{"formula": "Sr2PN3", "sg": "Cmce", "case": "p-type conduction", "xc": "r2SCAN + spin-orbit coupling", "Seebeck coefficient at 600 K (doping 1e+18 per cm³) [μV/K]": 655, "Seebeck coefficient at 600 K (doping 1e+19 per cm³) [μV/K]": 458, "Seebeck coefficient at 600 K (doping 1e+20 per cm³) [μV/K]": 268, "Seebeck coefficient at 600 K (doping 1e+21 per cm³) [μV/K]": 110}
{"formula": "GaAlN2", "sg": "Pmc21", "case": "electron carriers", "xc": "r2SCAN + spin-orbit coupling", "Seebeck coefficient at 600 K (doping 1e+18 per cm³) [μV/K]": -410, "Seebeck coefficient at 600 K (doping 1e+19 per cm³) [μV/K]": -219, "Seebeck coefficient at 600 K (doping 1e+20 per cm³) [μV/K]": -74}
{"formula": "Ba3MgGe2", "sg": "Ibam", "case": "holes", "xc": "HSE06 + spin-orbit coupling", "Seebeck coefficient at 600 K (doping 1e+18 per cm³) [μV/K]": 175, "Seebeck coefficient at 600 K (doping 1e+19 per cm³) [μV/K]": 472, "Seebeck coefficient at 600 K (doping 1e+20 per cm³) [μV/K]": 293, "Seebeck coefficient at 600 K (doping 1e+21 per cm³) [μV/K]": 111}
{"formula": "SnH5C2PO3", "sg": "Cc", "case": "holes", "xc": "r2SCAN + spin-orbit coupling", "Seebeck coefficient at 600 K (doping 1e+18 per cm³) [μV/K]": 798, "Seebeck coefficient at 600 K (doping 1e+19 per cm³) [μV/K]": 600, "Seebeck coefficient at 600 K (doping 1e+20 per cm³) [μV/K]": 402, "Seebeck coefficient at 600 K (doping 1e+21 per cm³) [μV/K]": 202}
{"formula": "terbium monoarsenide", "sg": "Fm-3m", "case": "p-type conduction", "xc": "r2SCAN + spin-orbit coupling", "remark": "The undoped crystal's own electrons and holes change the coefficient by 10 μV/K or more up to 10²⁰ per cm³ at 300 K, up to 10²¹ at 600 K and up to 10²¹ at 900 K, and the second set's often at heavier doping and lower temperature too. Those values, of which some even have their sign reversed, hang on the overlap, and on giving electrons and holes the same relaxation time. r2SCAN can close a real gap. In the DFT code and without spin-orbit coupling, HSE06 gives these bands no gap", "Seebeck coefficient at 600 K (doping 1e+18 per cm³) [μV/K]": -14, "Seebeck coefficient at 600 K (doping 1e+19 per cm³) [μV/K]": -13, "Seebeck coefficient at 600 K (doping 1e+20 per cm³) [μV/K]": -11, "Seebeck coefficient at 600 K (doping 1e+21 per cm³) [μV/K]": 22}
{"formula": "RbSr2Nb3O10", "sg": "P4/mmm", "case": "holes", "xc": "r2SCAN + spin-orbit coupling", "Seebeck coefficient at 600 K (doping 1e+18 per cm³) [μV/K]": 806, "Seebeck coefficient at 600 K (doping 1e+19 per cm³) [μV/K]": 608, "Seebeck coefficient at 600 K (doping 1e+20 per cm³) [μV/K]": 409, "Seebeck coefficient at 600 K (doping 1e+21 per cm³) [μV/K]": 210}
{"formula": "BaNbF7", "sg": "P21/m", "case": "p-type conduction", "xc": "HSE06 + spin-orbit coupling", "remark": "The holes are so heavy that they may hop rather than move in bands, which the calculation assumes", "Seebeck coefficient at 600 K (doping 1e+18 per cm³) [μV/K]": 837, "Seebeck coefficient at 600 K (doping 1e+19 per cm³) [μV/K]": 639, "Seebeck coefficient at 600 K (doping 1e+20 per cm³) [μV/K]": 441, "Seebeck coefficient at 600 K (doping 1e+21 per cm³) [μV/K]": 245}
{"formula": "HfFeIrAl", "sg": "F-43m", "case": "electron carriers", "xc": "r2SCAN + spin-orbit coupling", "remark": "The undoped crystal's own electrons and holes change the coefficient by 10 μV/K or more up to 10¹⁹ per cm³ at 600 K and up to 10²⁰ at 900 K, and the second set's often at heavier doping and lower temperature too. Those values, of which some even have their sign reversed, hang on the gap, and on giving electrons and holes the same relaxation time. HSE06 gives these bands a gap of 1.40 eV", "Seebeck coefficient at 600 K (doping 1e+18 per cm³) [μV/K]": -51, "Seebeck coefficient at 600 K (doping 1e+19 per cm³) [μV/K]": -478, "Seebeck coefficient at 600 K (doping 1e+20 per cm³) [μV/K]": -361, "Seebeck coefficient at 600 K (doping 1e+21 per cm³) [μV/K]": -174}
{"formula": "Hf2ON2", "sg": "I4/mmm", "case": "electron carriers", "xc": "r2SCAN + spin-orbit coupling", "Seebeck coefficient at 600 K (doping 1e+18 per cm³) [μV/K]": -563, "Seebeck coefficient at 600 K (doping 1e+19 per cm³) [μV/K]": -365, "Seebeck coefficient at 600 K (doping 1e+20 per cm³) [μV/K]": -170, "Seebeck coefficient at 600 K (doping 1e+21 per cm³) [μV/K]": -29}
{"formula": "LiNbWO6", "sg": "P-421m", "case": "p-type conduction", "xc": "HSE06 + spin-orbit coupling", "Seebeck coefficient at 600 K (doping 1e+18 per cm³) [μV/K]": 692, "Seebeck coefficient at 600 K (doping 1e+19 per cm³) [μV/K]": 494, "Seebeck coefficient at 600 K (doping 1e+20 per cm³) [μV/K]": 297, "Seebeck coefficient at 600 K (doping 1e+21 per cm³) [μV/K]": 111}
{"formula": "MoTe2", "sg": "P-6m2", "case": "electrons", "xc": "HSE06 + spin-orbit coupling", "Seebeck coefficient at 600 K (doping 1e+18 per cm³) [μV/K]": -716, "Seebeck coefficient at 600 K (doping 1e+19 per cm³) [μV/K]": -518, "Seebeck coefficient at 600 K (doping 1e+20 per cm³) [μV/K]": -322, "Seebeck coefficient at 600 K (doping 1e+21 per cm³) [μV/K]": -140}
{"formula": "stannic sulfite", "sg": "P21/c", "case": "electron carriers", "xc": "r2SCAN + spin-orbit coupling", "Seebeck coefficient at 600 K (doping 1e+18 per cm³) [μV/K]": -637, "Seebeck coefficient at 600 K (doping 1e+19 per cm³) [μV/K]": -439, "Seebeck coefficient at 600 K (doping 1e+20 per cm³) [μV/K]": -247, "Seebeck coefficient at 600 K (doping 1e+21 per cm³) [μV/K]": -88}
{"formula": "BiRhSe", "sg": "P213", "case": "electrons", "xc": "HSE06 + spin-orbit coupling", "Seebeck coefficient at 600 K (doping 1e+18 per cm³) [μV/K]": -74, "Seebeck coefficient at 600 K (doping 1e+19 per cm³) [μV/K]": -482, "Seebeck coefficient at 600 K (doping 1e+20 per cm³) [μV/K]": -309, "Seebeck coefficient at 600 K (doping 1e+21 per cm³) [μV/K]": -130}
{"formula": "Ag2SeF6", "sg": "C2/m", "case": "electron carriers", "xc": "r2SCAN + spin-orbit coupling", "Seebeck coefficient at 600 K (doping 1e+18 per cm³) [μV/K]": -706, "Seebeck coefficient at 600 K (doping 1e+19 per cm³) [μV/K]": -508, "Seebeck coefficient at 600 K (doping 1e+20 per cm³) [μV/K]": -318, "Seebeck coefficient at 600 K (doping 1e+21 per cm³) [μV/K]": -158}
{"formula": "AgHg2AlS4", "sg": "I-42m", "case": "electrons", "xc": "r2SCAN + spin-orbit coupling", "remark": "The undoped crystal's own electrons and holes change the coefficient by 10 μV/K or more up to 10¹⁸ per cm³ at 900 K, and the second set's often at heavier doping and lower temperature too. Those values hang on the gap, and on giving electrons and holes the same relaxation time. r2SCAN usually makes a gap too narrow. HSE06 gives these bands a gap of 1.55 eV", "Seebeck coefficient at 600 K (doping 1e+18 per cm³) [μV/K]": -341, "Seebeck coefficient at 600 K (doping 1e+19 per cm³) [μV/K]": -161, "Seebeck coefficient at 600 K (doping 1e+20 per cm³) [μV/K]": -53}
{"formula": "C4H10CaN2O10", "sg": "C2/c", "case": "electron carriers", "xc": "r2SCAN + spin-orbit coupling", "remark": "The electrons are so heavy that they may hop rather than move in bands, which the calculation assumes", "Seebeck coefficient at 600 K (doping 1e+18 per cm³) [μV/K]": -755, "Seebeck coefficient at 600 K (doping 1e+19 per cm³) [μV/K]": -557, "Seebeck coefficient at 600 K (doping 1e+20 per cm³) [μV/K]": -358, "Seebeck coefficient at 600 K (doping 1e+21 per cm³) [μV/K]": -158}